Computed values

At the harmonic transition-state theory on rev-vdW-DF2 level, the dissociation of MoO$_2$(NH$_2$)Cl* into MoO$_2$Cl* and NH$_2$* on Mo/N-terminated β-Mo$_2$N(001) (remark: this method missed its lab check on barriers) shows a log10 of the forward rate constant in s⁻¹ (200 °C) of 3.7, a log10 of the forward rate constant in s⁻¹ (300 °C) of 5.4, a log10 of the forward rate constant in s⁻¹ (400 °C) of 6.6 and a log10 of the backward rate constant in s⁻¹ (300 °C, per site at unit coverages) of 11.7. At the harmonic transition-state theory on RPBE//rev-vdW-DF2 level, the reaction SiHOC(CH3)(CHC(CH3)(O))* → SiOC(CH3)(CHC(CH3)(O))* + H* on Ni/Si-terminated NiSi(010) (axes b < a < c) shows a log10 of the forward rate constant in s⁻¹ (200 °C) of 11.3, a log10 of the forward rate constant in s⁻¹ (300 °C) of 11.7, a log10 of the forward rate constant in s⁻¹ (400 °C) of 11.9 and a log10 of the backward rate constant in s⁻¹ (300 °C, per site at unit coverages) of 7.8. At the harmonic transition-state theory on RPBE//rev-vdW-DF2 level, the dissociation of adsorbed RhI$_3$ into adsorbed RhI$_2$ and I on Rh(111) shows a log10 of the forward rate constant in s⁻¹ (200 °C) of 10.4, a log10 of the forward rate constant in s⁻¹ (300 °C) of 10.8, a log10 of the forward rate constant in s⁻¹ (400 °C) of 11.0, a log10 of the backward rate constant in s⁻¹ (300 °C, per site at unit coverages) of 9.9 and a log10 of the reaction probability per collision from the gas (300 °C) of 0.0. At the harmonic transition-state theory on RPBE//rev-vdW-DF2 level, the reaction cyclo[C(C(C)(CH2))CHCHC(CO)CHCH]* → cyclo[C(C(C)(CH2))CHCHCCHCH]* + CO* on Ru(10-11) shows a log10 of the forward rate constant in s⁻¹ (200 °C) of 8.0, a log10 of the forward rate constant in s⁻¹ (300 °C) of 9.2, a log10 of the forward rate constant in s⁻¹ (400 °C) of 10.0 and a log10 of the backward rate constant in s⁻¹ (300 °C, per site at unit coverages) of 6.0. At the harmonic transition-state theory on r2SCAN+rVV10//rev-vdW-DF2 level, the reaction TiHNF* → TiNF* + H* on N/Ti-terminated TiN(100) (remark: the same calculation in rev-vdW-DF2 missed its lab check on barriers) shows a log10 of the forward rate constant in s⁻¹ (200 °C) of -5.0, a log10 of the forward rate constant in s⁻¹ (300 °C) of -1.8, a log10 of the forward rate constant in s⁻¹ (400 °C) of 0.4 and a log10 of the backward rate constant in s⁻¹ (300 °C, per site at unit coverages) of 7.7. According to harmonic transition-state theory on r2SCAN+rVV10//rev-vdW-DF2, the reaction TaHI$_4$* + H* → TaI$_4$* + H$_2$* on Al-terminated Al$_3$Ta(110) (remark: the same calculation in rev-vdW-DF2 missed its lab check on barriers) has a log10 of the forward rate constant in s⁻¹ (200 °C, per site at unit coverages) of 0.0, a log10 of the forward rate constant in s⁻¹ (300 °C, per site at unit coverages) of 2.3, a log10 of the forward rate constant in s⁻¹ (400 °C, per site at unit coverages) of 3.9 and a log10 of the backward rate constant in s⁻¹ (300 °C, per site at unit coverages) of -0.4. According to harmonic transition-state theory on optB88-vdW//rev-vdW-DF2, scission of SiH$_2$Cl* into SiH$_2$* and Cl* on the (011) face of IrSi terminated by Si (axes b < a < c) (remark: the same calculation in rev-vdW-DF2 missed its lab check on barriers) has a log10 of the forward rate constant in s⁻¹ (200 °C) of 11.6, a log10 of the forward rate constant in s⁻¹ (300 °C) of 11.8, a log10 of the forward rate constant in s⁻¹ (400 °C) of 12.0 and a log10 of the backward rate constant in s⁻¹ (300 °C, per site at unit coverages) of 8.8. At the harmonic transition-state theory on r2SCAN+rVV10//rev-vdW-DF2 level, the reaction Ti(N(CH3)2)3(Cp)* + H* → Ti(N(CH3)2)3* + CpH* on Si-terminated C54-TiSi2(111) (remark: the same calculation in rev-vdW-DF2 missed its lab check on barriers; the saddle is only one stage's, and another may be higher; DFT didn't follow the whole path) shows a log10 of the forward rate constant in s⁻¹ (200 °C, per site at unit coverages) of -7.2, a log10 of the forward rate constant in s⁻¹ (300 °C, per site at unit coverages) of -3.4, a log10 of the forward rate constant in s⁻¹ (400 °C, per site at unit coverages) of -0.7 and a log10 of the backward rate constant in s⁻¹ (300 °C, per site at unit coverages) of -2.0. At the harmonic transition-state theory on rev-vdW-DF2 level, the reaction CH3CN* + O* → CH2CN* + OH* on W(110) (remark: this method missed its lab check on barriers) shows a log10 of the forward rate constant in s⁻¹ (200 °C, per site at unit coverages) of -5.8, a log10 of the forward rate constant in s⁻¹ (300 °C, per site at unit coverages) of -2.5, a log10 of the forward rate constant in s⁻¹ (400 °C, per site at unit coverages) of -0.3 and a log10 of the backward rate constant in s⁻¹ (300 °C, per site at unit coverages) of 11.1. According to harmonic transition-state theory on r2SCAN+rVV10//rev-vdW-DF2, the surface reaction Co(CH$_3$N(CH$_3$)CH$_2$CHN(CH$_3$)CH$_3$)Cl$_2$(ads) → CoCl$_2$(ads) + CH$_3$N(CH$_3$)CH$_2$CHN(CH$_3$)CH$_3$(ads) on CoAl(110) with mixed Al/Co termination (remark: the same calculation in rev-vdW-DF2 missed its lab check on barriers; the energy of spin polarization is rev-vdW-DF2's; the barrier may be far too high, as the path may not begin at the reactant's lowest pose; the slab's lower magnetic state isn't used) has a log10 of the forward rate constant in s⁻¹ (200 °C) of 2.2, a log10 of the forward rate constant in s⁻¹ (300 °C) of 3.9, a log10 of the forward rate constant in s⁻¹ (400 °C) of 5.2 and a log10 of the backward rate constant in s⁻¹ (300 °C, per site at unit coverages) of 2.5. According to harmonic transition-state theory on rev-vdW-DF2, the reaction Al(C2H5)3F* → Al(C2H5)2F* + C2H5* on Al/Ir-terminated IrAl(110) (remark: this method missed its lab check on barriers; a bond is so stretched that an adsorbate may be little more than its pieces) has a log10 of the forward rate constant in s⁻¹ (200 °C) of 12.8, a log10 of the forward rate constant in s⁻¹ (300 °C) of 13.0 and a log10 of the forward rate constant in s⁻¹ (400 °C) of 13.1. At the harmonic transition-state theory on RPBE//rev-vdW-DF2 level, the reaction CH2C* → CH2* + C* on Si-terminated TaSi2(10-12) shows a log10 of the forward rate constant in s⁻¹ (200 °C) of 1.0, a log10 of the forward rate constant in s⁻¹ (300 °C) of 3.1 and a log10 of the forward rate constant in s⁻¹ (400 °C) of 4.5. According to harmonic transition-state theory on optB88-vdW//rev-vdW-DF2, Al(N(CH$_3$)$_2$)* + H* → Al* + HN(CH$_3$)$_2$* on Al/Sc-terminated Al$_3$Sc(111) (remark: the same calculation in rev-vdW-DF2 missed its lab check on barriers; the saddle is only one stage's, and another may be higher; a lower path, on which other bonds change too, may exist; DFT didn't follow the whole path) has a log10 of the forward rate constant in s⁻¹ (200 °C, per site at unit coverages) of -3.0, a log10 of the forward rate constant in s⁻¹ (300 °C, per site at unit coverages) of -0.2, a log10 of the forward rate constant in s⁻¹ (400 °C, per site at unit coverages) of 1.7 and a log10 of the backward rate constant in s⁻¹ (300 °C, per site at unit coverages) of 2.8. According to harmonic transition-state theory on rev-vdW-DF2, the dissociation of adsorbed CNH$_2$ into adsorbed CNH and H on Co(0001) (remark: this method missed its lab check on barriers) has a log10 of the forward rate constant in s⁻¹ (200 °C) of 1.4, a log10 of the forward rate constant in s⁻¹ (300 °C) of 3.3, a log10 of the forward rate constant in s⁻¹ (400 °C) of 4.6 and a log10 of the backward rate constant in s⁻¹ (300 °C, per site at unit coverages) of 3.5. According to harmonic transition-state theory on r2SCAN+rVV10//rev-vdW-DF2, Ta(NH$_3$)F$_3$* → TaF$_3$* + NH$_3$* on the N-terminated ε-TaN(10-11) surface (remark: the same calculation in rev-vdW-DF2 missed its lab check on barriers) has a log10 of the forward rate constant in s⁻¹ (200 °C) of 9.1, a log10 of the forward rate constant in s⁻¹ (300 °C) of 9.8, a log10 of the forward rate constant in s⁻¹ (400 °C) of 10.3 and a log10 of the backward rate constant in s⁻¹ (300 °C, per site at unit coverages) of 3.3. According to harmonic transition-state theory on r2SCAN+rVV10//rev-vdW-DF2, the reaction Al(N(CH3)2)(CH3)* → Al(N(CH3)2)* + CH3* on Mo(111) (remark: the same calculation in rev-vdW-DF2 missed its lab check on barriers) has a log10 of the forward rate constant in s⁻¹ (200 °C) of 8.8, a log10 of the forward rate constant in s⁻¹ (300 °C) of 9.7, a log10 of the forward rate constant in s⁻¹ (400 °C) of 10.4 and a log10 of the backward rate constant in s⁻¹ (300 °C, per site at unit coverages) of 8.6. According to harmonic transition-state theory on rev-vdW-DF2, dissociation of adsorbed SiH$_3$Cl into adsorbed SiH$_2$Cl and an adsorbed H atom on Si-terminated MnP-type RhSi(011) (axes b < a < c) (remark: this method missed its lab check on barriers) has a log10 of the forward rate constant in s⁻¹ (200 °C) of 10.7, a log10 of the forward rate constant in s⁻¹ (300 °C) of 11.1, a log10 of the forward rate constant in s⁻¹ (400 °C) of 11.3, a log10 of the backward rate constant in s⁻¹ (300 °C, per site at unit coverages) of 2.4 and a log10 of the reaction probability per collision from the gas (300 °C) of -0.2. According to harmonic transition-state theory on RPBE//rev-vdW-DF2, the reaction Ir(hfac)(CO)2* + O* → Ir(CO)2* + CF3C(O)2CHC(CF3)O* on Ir(111) (hfac: hexafluoroacetylacetonate) (remark: only an estimate, as no saddle converged) has a log10 of the forward rate constant in s⁻¹ (200 °C, per site at unit coverages) of -5.0, a log10 of the forward rate constant in s⁻¹ (300 °C, per site at unit coverages) of -1.5, a log10 of the forward rate constant in s⁻¹ (400 °C, per site at unit coverages) of 0.9 and a log10 of the backward rate constant in s⁻¹ (300 °C, per site at unit coverages) of -4.9. According to harmonic transition-state theory on RPBE//rev-vdW-DF2, the reaction CH3CCH* → CH3CC* + H* on Al-terminated θ-CuAl2(001) has a log10 of the forward rate constant in s⁻¹ (200 °C) of -2.2, a log10 of the forward rate constant in s⁻¹ (300 °C) of 0.6, a log10 of the forward rate constant in s⁻¹ (400 °C) of 2.5 and a log10 of the reaction probability per collision from the gas (300 °C) of -3.0. According to harmonic transition-state theory on r2SCAN+rVV10//rev-vdW-DF2, the surface reaction CH$_2$N(a) → HCN(a) + H(a) on the Si termination of TiSi(210) (unit cell axes b < c < a) (remark: the same calculation in rev-vdW-DF2 missed its lab check on barriers) has a log10 of the forward rate constant in s⁻¹ (200 °C) of -0.6, a log10 of the forward rate constant in s⁻¹ (300 °C) of 1.8, a log10 of the forward rate constant in s⁻¹ (400 °C) of 3.5 and a log10 of the backward rate constant in s⁻¹ (300 °C, per site at unit coverages) of 5.3. According to harmonic transition-state theory on r2SCAN+rVV10//rev-vdW-DF2, decomposition of adsorbed Rh(C2H4)Cl2 to adsorbed RhCl2 and adsorbed C2H4 on Al/Rh-terminated RhAl(110) (remark: the same calculation in rev-vdW-DF2 missed its lab check on barriers; DFT didn't follow the whole path) has a log10 of the forward rate constant in s⁻¹ (200 °C) of 7.6, a log10 of the forward rate constant in s⁻¹ (300 °C) of 8.6, a log10 of the forward rate constant in s⁻¹ (400 °C) of 9.3 and a log10 of the backward rate constant in s⁻¹ (300 °C, per site at unit coverages) of 5.1. At the harmonic transition-state theory on optB88-vdW//rev-vdW-DF2 level, CH$_3$CH* dissociation to CH$_3$* + CH* on CoSi$_2$(111)-Si (remark: the same calculation in rev-vdW-DF2 missed its lab check on barriers) shows a log10 of the forward rate constant in s⁻¹ (200 °C) of -8.1, a log10 of the forward rate constant in s⁻¹ (300 °C) of -4.3, a log10 of the forward rate constant in s⁻¹ (400 °C) of -1.7 and a log10 of the backward rate constant in s⁻¹ (300 °C, per site at unit coverages) of 0.8. According to harmonic transition-state theory on rev-vdW-DF2, the reaction TiCp2* → Ti(cyclo[CCHCHCHCH])(Cp)* + H* on Al-terminated Al3Ti(110) (remark: this method missed its lab check on barriers; a bond is so stretched that an adsorbate may be little more than its pieces; the barrier may be too low, as DFT didn't follow the whole path) has a log10 of the forward rate constant in s⁻¹ (200 °C) of 6.6, a log10 of the forward rate constant in s⁻¹ (300 °C) of 7.7 and a log10 of the forward rate constant in s⁻¹ (400 °C) of 8.4. According to harmonic transition-state theory on r2SCAN+rVV10//rev-vdW-DF2, Hf(HN(CH$_3$)$_2$)(NH$_2$)* → Hf(NH$_2$)* + HN(CH$_3$)$_2$* over the Hf/N-terminated HfN (100) surface (remark: the same calculation in rev-vdW-DF2 missed its lab check on barriers; the program warned about an electronic state; no saddle, as the path falls straight to the products) has a log10 of the forward rate constant in s⁻¹ (200 °C) of 4.5, a log10 of the forward rate constant in s⁻¹ (300 °C) of 5.7, a log10 of the forward rate constant in s⁻¹ (400 °C) of 6.6 and a log10 of the backward rate constant in s⁻¹ (300 °C, per site at unit coverages) of 6.7. At the harmonic transition-state theory on rev-vdW-DF2 level, the dissociation of adsorbed C$_2$H$_5$ to adsorbed CH$_3$CH and H on Sc/Si-terminated ScSi(010) (unit cell with c < a < b) (remark: this method missed its lab check on barriers) shows a log10 of the forward rate constant in s⁻¹ (200 °C) of -2.3, a log10 of the forward rate constant in s⁻¹ (300 °C) of 0.4, a log10 of the forward rate constant in s⁻¹ (400 °C) of 2.4 and a log10 of the backward rate constant in s⁻¹ (300 °C, per site at unit coverages) of 6.2. According to harmonic transition-state theory on optB88-vdW//rev-vdW-DF2, SiHI* dissociation to SiH* + I* over the Ru/Si-terminated CsCl-type RuSi(110) slab (remark: the same calculation in rev-vdW-DF2 missed its lab check on barriers; the saddle is mainly another motion than the bond's breaking) has a log10 of the forward rate constant in s⁻¹ (200 °C) of 11.5, a log10 of the forward rate constant in s⁻¹ (300 °C) of 11.6, a log10 of the forward rate constant in s⁻¹ (400 °C) of 11.7 and a log10 of the backward rate constant in s⁻¹ (300 °C, per site at unit coverages) of 10.0. At the harmonic transition-state theory on rev-vdW-DF2 level, the reaction SiCl3OH* → SiCl2OH* + Cl* on Si-terminated tetragonal MoSi2(112) (remark: this method missed its lab check on barriers) shows a log10 of the forward rate constant in s⁻¹ (200 °C) of 4.9, a log10 of the forward rate constant in s⁻¹ (300 °C) of 6.1, a log10 of the forward rate constant in s⁻¹ (400 °C) of 7.0, a log10 of the backward rate constant in s⁻¹ (300 °C, per site at unit coverages) of -3.9 and a log10 of the reaction probability per collision from the gas (300 °C) of -6.4. According to harmonic transition-state theory on r2SCAN+rVV10//rev-vdW-DF2, the reaction CH3CH2CH2CH* → CH3CH2CH2C* + H* on Si-terminated ZrSi2(021) (axes c < a < b) (remark: the same calculation in rev-vdW-DF2 missed its lab check on barriers) has a log10 of the forward rate constant in s⁻¹ (200 °C) of 5.0, a log10 of the forward rate constant in s⁻¹ (300 °C) of 6.4, a log10 of the forward rate constant in s⁻¹ (400 °C) of 7.4 and a log10 of the backward rate constant in s⁻¹ (300 °C, per site at unit coverages) of 2.3. At the harmonic transition-state theory on r2SCAN+rVV10//rev-vdW-DF2 level, the reaction Ni(Me-amd)2* + H* → Ni(Me-amd)* + HMe-amd* on Al/Ni-terminated NiAl(110) (HMe-amd: N,N'-dimethylacetamidine, Me-amd: N,N'-dimethylacetamidinate) (remark: the same calculation in rev-vdW-DF2 missed its lab check on barriers; the saddle is only one stage's, and another may be higher; DFT didn't follow the whole path) shows a log10 of the forward rate constant in s⁻¹ (200 °C, per site at unit coverages) of -0.6, a log10 of the forward rate constant in s⁻¹ (300 °C, per site at unit coverages) of 1.7, a log10 of the forward rate constant in s⁻¹ (400 °C, per site at unit coverages) of 3.3 and a log10 of the backward rate constant in s⁻¹ (300 °C, per site at unit coverages) of 7.0. According to harmonic transition-state theory on rev-vdW-DF2, the reaction cyclo[CH2CH2CH2CH2CH]* → cyclo[CH2CH2CH2CHCH]* + H* on Si-terminated PtSi(011) (axes b < a < c) (remark: this method missed its lab check on barriers) has a log10 of the forward rate constant in s⁻¹ (200 °C) of 1.6, a log10 of the forward rate constant in s⁻¹ (300 °C) of 3.6, a log10 of the forward rate constant in s⁻¹ (400 °C) of 5.0 and a log10 of the backward rate constant in s⁻¹ (300 °C, per site at unit coverages) of 1.3.